First-principles data

We ran DFT (PBEsol) on SrTiO$_{3}$ (strontium titanate) [#99] and found that its mass density is 5.147 g/cm^3, its mean NN distance is 2.078 Å, its unit cell dimension a is 3.894 Å, its unit cell dimension c is 3.905 Å and its shortest distance between titanium and a neighbouring atom is 1.890 Å. Experiment gives SrTiO3 (Pm-3m) a density of 5.13 g/cm³ (specific gravity).

We ran DFT (PBE) on Fe$_{2}$Sr$_{2}$O$_{5}$ [#123] (collinear AFM, moments changing sign from one (100) plane to the next) and found that its mass density is 5.252 g/cm^3 and its mean NN distance is 2.044 Å.

We ran DFT (PBE) on WZrK$_{2}$Cl$_{6}$ [#164] and found that its mass density is 3.571 g/cm^3, its mean NN distance is 2.722 Å, its unit cell dimension a is 7.585 Å, its unit cell dimension c is 5.282 Å and its mean distance d$_{avg}$ of the 12 nearest atoms from the K site is 3.596 Å.

When TaMo [Cmmm] is calculated with DFT (PBE), the mass density is 13.61 g/cm^3, the mean NN distance is 2.762 Å, the unit cell dimension a is 3.232 Å, the cell parameter along the b axis is 4.666 Å, the unit cell dimension c is 4.479 Å and the mean distance d$_{avg}$ of the 8 nearest atoms from the Ta site is 2.800 Å.

We ran DFT (r2SCAN) on LiMg2Hg [Fm-3m] and found that its mass density is 5.621 g/cm^3, its mean NN distance is 2.907 Å, its unit cell dimension a is 6.714 Å and its mean distance d$_{avg}$ of the 8 nearest atoms from the Hg site is 2.907 Å.

We ran DFT (PBEsol) on AgInTe$_{2}$ (silver indium telluride) [#166] and found that its mass density is 7.621 g/cm^3, its mean NN distance is 2.938 Å, its unit cell dimension a is 4.206 Å, its unit cell dimension c is 20.39 Å and its mean distance d$_{avg}$ of the 6 nearest atoms from the Ag site is 2.912 Å. Measurements on AgInTe2 (chalcopyrite, I-42d) find a density of 6.12 g/cm³ (X-ray).

We ran DFT (PBE) on InAlN$_{2}$ [#115] and found that its mass density is 5.365 g/cm^3, its mean NN distance is 1.993 Å, its unit cell dimension a is 3.324 Å, its unit cell dimension c is 4.758 Å and its mean distance d$_{avg}$ of the 4 nearest atoms from the In site is 2.164 Å.

When NbScS$_{4}$ [#187] is calculated with PBE+D3(BJ), the mass density is 3.823 g/cm^3, the mean NN distance is 2.495 Å, the unit cell dimension a is 3.516 Å, the unit cell dimension c is 10.79 Å and the mean distance d$_{avg}$ of the 6 nearest atoms from the Sc site is 2.484 Å.

We ran DFT (PBEsol) on TiZrZn$_{2}$O$_{6}$ [#146] and found that its mass density is 5.378 g/cm^3, its mean NN distance is 1.917 Å, its unit cell dimension a is 5.194 Å, its unit cell dimension c is 14.50 Å and its mean distance d$_{avg}$ of the 3 nearest atoms from the Zn site is 1.975 Å.

When ScGaN$_{2}$ [#123] is calculated with DFT (PBEsol), the mass density is 5.676 g/cm^3, the mean NN distance is 2.180 Å, the unit cell dimension a is 3.082 Å, the unit cell dimension c is 4.394 Å and the mean distance d$_{avg}$ of the 6 nearest atoms from the Ga site is 2.185 Å.

When AlCuRuNi [#216] is calculated with DFT (PBE), the mass density is 8.180 g/cm^3, the mean NN distance is 2.546 Å, the unit cell dimension a is 5.879 Å and the mean distance d$_{avg}$ of the 8 nearest atoms from the Ru site is 2.546 Å.

When V$_{3}$O$_{4}$ [#227] is calculated with DFT (PBE) (remark: not the ground state), the mass density is 4.792 g/cm^3, the mean NN distance is 1.957 Å, the unit cell dimension a is 8.439 Å and the average distance from the V site to its first coordination shell is 2.024 Å.

We ran DFT (PBEsol) on Ag2S [Pn-3m] and found that its mass density is 5.426 g/cm^3, its mean NN distance is 2.309 Å, its unit cell dimension a is 5.333 Å and its mean distance d$_{avg}$ of the 4 nearest atoms from the S site is 2.309 Å. Measurements on Ag2S (β, acanthite, P21/c) find a density of 7.326 g/cm³.

When Ga$_{4}$PAs$_{3}$ [#7] is calculated with DFT (PBEsol), the mass density is 5.047 g/cm^3, the mean NN distance is 2.401 Å, the unit cell dimension a is 6.857 Å, the cell parameter along the b axis is 7.933 Å, the unit cell dimension c is 6.856 Å and the β (conventional cell) is 109.4 °.

When NiCoMn [#107] is calculated with DFT (PBEsol) (remark: not the ground state), the mass density is 8.796 g/cm^3, the mean NN distance is 2.384 Å, the unit cell dimension a is 2.808 Å, the unit cell dimension c is 8.264 Å and the mean distance d$_{avg}$ of the 14 nearest atoms from the Mn site is 2.569 Å.

We ran rev-vdW-DF2 on MoSeTe [P63mc] and found that its mass density is 7.298 g/cm^3 and its mean NN distance is 2.612 Å.